- In/Nb-codoped HfO₂ in the antipolar Pbca phase, 6.25 cation% In and 6.25 cation% Nb, stress-free, Hf₂₈In₂Nb₂O₆₄ SQS supercell, one configuration: DFT (LDA) (remark: not checked against measurements) energy difference from the polar Pca2_1 phase, E − E(Pca2_1) -15.9 meV per formula unit
- P21/c phase of Hf₀.₇₅Zr₀.₂₅O₂, stress-free, Hf₂₄Zr₈O₆₄ SQS supercell, one configuration: DFT (LDA) (remark: not checked against measurements) energy difference from the polar Pca2_1 phase, E − E(Pca2_1) -46.8 meV per formula unit
- P21/c Hf₀.₅Zr₀.₅O₂ with 18.8% of the cations replaced by Yb, charge-balanced by O vacancies at 4.69% site concentration, stress-free, Hf₁₃Zr₁₃Yb₆O₆₁ SQS supercell, one configuration: HSE06 on r2SCAN+rVV10 geometries (remark: not checked against measurements; the polar phase is strongly distorted; the monoclinic phase is strongly distorted) energy difference from the polar Pca2_1 phase, E − E(Pca2_1) -37.8 meV per formula unit
- antipolar Pbca-Hf₀.₅Zr₀.₅O₂ with 18.8% of the host cations replaced by germanium, stress-free, Hf₁₃Zr₁₃Ge₆O₆₄ SQS supercell, one configuration: HSE06 on r2SCAN+rVV10 geometries (remark: not checked against measurements; the polar phase is strongly distorted) energy difference from the polar Pca2_1 phase, E − E(Pca2_1) 81.6 meV per formula unit
- Sc-doped Pbcn HfO₂ (6.25 cat.% Sc) with compensating O vacancies on 1.56% of O sites, stress-free, Hf₃₀Sc₂O₆₃ SQS supercell, one configuration: r2SCAN+rVV10 (remark: not checked against measurements) energy difference from the polar Pca2_1 phase, E − E(Pca2_1) 83.4 meV per formula unit
- P21/c Hf₀.₅Zr₀.₅O₂ with 3.12% of the cations replaced by Cd, charge-balanced by O vacancies at 1.56% site concentration, stress-free, Zr₁₆Hf₁₅CdO₆₃ SQS supercell, one configuration: r2SCAN+rVV10 (remark: not checked against measurements) energy difference from the polar Pca2_1 phase, E − E(Pca2_1) -36.0 meV per formula unit
- tetragonal (P42/nmc) Hf₀.₅Zr₀.₅O₂:Nb,N with Nb at a cation-site fraction of 6.25% and N at an anion-site fraction of 3.12%, stress-free, Hf₁₅Zr₁₅Nb₂O₆₂N₂ SQS supercell, one configuration: DFT-r2SCAN (remark: the same calculation in r2SCAN+rVV10 missed its lab check; the tetragonal cell has distorted in this method) energy difference from the polar Pca2_1 phase, E − E(Pca2_1) 44.5 meV per formula unit
- Sc-doped, O-deficient tetragonal HfO₂ (P42/nmc) with Sc on 18.8% of cation sites and compensating vacancies on 4.69% of O sites, stress-free, Hf₂₆Sc₆O₆₁ SQS supercell, one configuration: DFT-r2SCAN (remark: the same calculation in r2SCAN+rVV10 missed its lab check; the polar phase is strongly distorted; a more distorted form of the stress-free polar phase is lower; the tetragonal cell is distorted, and is tetragonal only on average; nearer to cubic than to tetragonal) energy difference from the polar Pca2_1 phase, E − E(Pca2_1) -31.9 meV per formula unit
- antipolar orthorhombic (Pbca) HfO2 with Zr on 50% of the cation sites, with the dopants filling adjacent cation planes in turn, normal to the polar phase's a axis, fully relaxed Hf₁₆Zr₁₆O₆₄ supercell: DFT-PBEsol (remark: not checked against measurements) energy difference from the polar Pca2_1 phase, E − E(Pca2_1) -14.1 meV per formula unit
- monoclinic ZrO₂ of space group P21/c doped with La (3.12% of cation sites) and Al (3.12% of cation sites), compensated by vacancies on 1.56% of O sites, stress-free, Zr₃₀LaAlO₆₃ SQS supercell, one configuration: DFT-r2SCAN (remark: not checked against measurements) energy difference from the polar Pca2_1 phase, E − E(Pca2_1) -35.0 meV per formula unit
- Fe-doped, O-deficient tetragonal ZrO₂ (P42/nmc) with Fe on 6.25% of cation sites and compensating vacancies on 1.56% of O sites, stress-free, Zr₃₀Fe₂O₆₃ SQS supercell, one configuration: r2SCAN+rVV10 (remark: this method missed its lab check) energy difference from the polar Pca2_1 phase, E − E(Pca2_1) 5.9 meV per formula unit
- antipolar Pbca-Hf₀.₅Zr₀.₅O₂ with 6.25% of the host cations replaced by carbon, stress-free, Hf₁₅Zr₁₅C₂O₆₄ SQS supercell, one configuration: DFT (LDA) (remark: not checked against measurements) energy difference from the polar Pca2_1 phase, E − E(Pca2_1) -8.5 meV per formula unit
- Lu-doped Pbcn HfO₂ (6.25 cat.% Lu) with compensating O vacancies on 1.56% of O sites, stress-free, Hf₃₀Lu₂O₆₃ SQS supercell, one configuration: r2SCAN+rVV10 (remark: not checked against measurements) energy difference from the polar Pca2_1 phase, E − E(Pca2_1) 88.0 meV per formula unit
- t-phase (P42/nmc) Hf₀.₅Zr₀.₅O₂ with Y and Gd dopants on 6.25% and 6.25% of the cation sites and compensating vacancies on 3.12% of the O sublattice, stress-free, Hf₁₄Zr₁₄Y₂Gd₂O₆₂ SQS supercell, one configuration: r2SCAN+rVV10 (remark: this method missed its lab check; the tetragonal cell is distorted, and is tetragonal only on average; nearer to cubic than to tetragonal) energy difference from the polar Pca2_1 phase, E − E(Pca2_1) -27.2 meV per formula unit
- Y-Ta co-doped Pbcn HfO₂ (6.25 cat.% Y, 6.25 cat.% Ta), stress-free, Hf₂₈Y₂Ta₂O₆₄ SQS supercell, one configuration: HSE06 on r2SCAN+rVV10 geometries (remark: not checked against measurements) energy difference from the polar Pca2_1 phase, E − E(Pca2_1) -8.1 meV per formula unit
- antipolar Pbca ZrO₂ co-doped with 6.25% La and 3.12% Ce on the cation sublattice and charge-compensated by 1.56% vacancies on the O sublattice, stress-free, Zr₂₉La₂CeO₆₃ SQS supercell, one configuration: DFT-PBEsol (remark: not checked against measurements) energy difference from the polar Pca2_1 phase, E − E(Pca2_1) -3.0 meV per formula unit